Simulation summary

hybrid DFT (HSE06) run on rock-salt KBr (#225) finished: calculated E_g^dir = 5.722 eV [experiment: band gap = 7.4 eV (rock salt, mostly low-temperature values)]